| Compound | Space group | System | Functional | Remark | Result |
|---|---|---|---|---|---|
| β-brass (CuZn) | - | (111) surface | r²SCAN | - | E_vac − E_F 4.49 eV |
| Mg16NS15 | Fmm2, No. 42 | - | r2SCANh | - | E_f -1.55 eV/atom |
| NiSbS3 | C2/m | - | r2SCAN+rVV10 | - | calculated difference between the minimum direct gap and the fundamental band gap of the freestanding monolayer 0.08 eV; IP of the freestanding monolayer 5.66 eV; vacuum-level shift from one side of a freestanding layer to the other 0.00 eV; calculated band gap shift of the free-standing single layer relative to the bulk 0.41 eV; net magnetic moment per unit area of a freestanding monolayer 0 μB per nm² |
| SnNb2(CP3O12)(PO4)3 (11-26) surface | R3, No. 146 | - | r²SCAN | perhaps lowered by a distortion | specific surface energy 0.91 J/m^2 |
| BSe | R-3m, No. 166 | - | DD-RSH-CAM with spin-orbit coupling | - | calculated energy gap 2.95 eV |
| MgMnGe | P4/nmm | - | r²SCAN | - | elongation of the equilibrium crystal shape 1; particle flatness (Wulff model) 1.2; area fraction of the dominant facet family in the Wulff shape 44 %; average surface energy γ_avg of the Wulff particle 0.978 J/m^2; ΔE_f (5 nm particle) -0.164 eV/atom; equilibrium morphology sphericity 0.93 |
| Hg3Sb2As4 | C2/c, No. 15 | - | r2SCAN+rVV10 | - | incompressibility 32 GPa |
| BeGeP2 | I-42d | (110) surface | the study of adsorption in HSE06+D4 (starting from r2SCAN's structures) | - | HSE06-D4 adsorption energy of CO -0.84 eV |
| A15 V3Pd (321) surface | - | - | r²SCAN | - | specific surface energy 2.54 J/m^2 |
| Ca16Zr15SnO48 | P-1 | - | r2SCAN0 | - | volume 12.7 A^3/atom |
| γ-Ca2SiO4 | Pnma, No. 62 | - | r2SCAN+U ΔSCF | - | Stokes shift of the Eu²⁺ emission 0.56 eV |
| Ca4O(PO4)2 | P21 | - | HSE | - | calculated smallest valence-to-conduction band separation at the same k-point 6.19 eV |
| BaNpO4 | Pbcm, No. 57 | - | r2SCAN+U | - | ρ 7.61 g/cc; formation energy ΔE_cp relative to the most competing phases -71 meV atom⁻¹ |
| Ag2HgSiTeSe3 (001) surface | P1, No. 1 | - | r2SCAN+rVV10 | may be polar | specific surface energy 0.41 J/m^2 |
| Tl4GeS4 (010) surface | Cc, No. 9 | - | r²SCAN | on (010), next to S and Tl | ΔE‡_diss from H2(g) (r²SCAN) 1.262 eV; final-state energy for H2 dissociation onto adjacent sites (r2SCAN) 1.23 eV; transition-state (TS) energy for H2 splitting at the r2SCAN level 1.26 eV |
| MgGaAl | Pnma | (001) surface | r²SCAN | - | E_vac − E_F 3.91 eV |